Calculated properties

DFT-PBEsol predicts that NiGe (Pmmn) has a bulk resistivity at room temperature of 12.3 μΩ·cm. Experiment gives NiGe (Pnma) a resistivity of 15 μΩ cm (film). DFT (LDA) gives In2Al3PAs4 (I-4m2) (+1.2% shear strain between [001] and [100]) a strain energy of 0.505 meV atom⁻¹ and a shear stress of 0.567 GPa.